KGeTaS5 in P-1 / DFT-r2SCAN / C11: 20.3 GPa / C12: 11.6 GPa / C13: 17.0 GPa / C22: 72.0 GPa / C23: 11.1 GPa / C33: 37.8 GPa
tetragonal Pt2ThSi2 in P4/nmm / DFT-r2SCAN / C11: 278 GPa / C12: 108 GPa / C13: 146 GPa / C33: 274 GPa / C44: 95.3 GPa / C66: 44.9 GPa
MnSb2N4H8S4 in C2/c / r2SCAN+rVV10 / C11: 70.2 GPa / C12: 23.9 GPa / C13: 22.1 GPa / C22: 45.9 GPa / C23: 17.0 GPa / C33: 45.3 GPa
hexagonal CuPt2Mg3Y3 in P-62m / DFT-r2SCAN / C11: 111 GPa / C12: 58.2 GPa / C13: 71.9 GPa / C33: 107 GPa / C44: 34.9 GPa
trigonal V2PdBaO8 in P-3 / DFT-r2SCAN / C11: 78.9 GPa / C12: 12.7 GPa / C13: 33.5 GPa / C33: 83.1 GPa / C44: 44.7 GPa / C14: 6.8 GPa
La5Mo4O16 in P1 / r2SCAN+U / C11: 238 GPa / C12: 112 GPa / C13: 104 GPa / C22: 235 GPa / C23: 103 GPa / C33: 172 GPa
Sc3Mg7 in C2/m / DFT-r2SCAN / C44: 19.0 GPa / C55: 39.9 GPa / C66: 49.0 GPa / C15: 23.6 GPa / C25: -10.2 GPa / C35: -12.1 GPa
monoclinic ZrSc5N4 in C2/m / DFT-r2SCAN / C11: 316 GPa / C12: 76.8 GPa / C13: 70.5 GPa / C22: 334 GPa / C23: 64.9 GPa / C33: 280 GPa